Simulation summary

Crystal, Space group, Method, Hole mass (harmonic mean over directions) [m_e]
ordered AlAs0.25P0.75, "P-43m, No. 215", WC, 0.305